We ran HISS on Pd8Si3Ge (I4mm) and found that its atomic volume is 15 A^3/atom.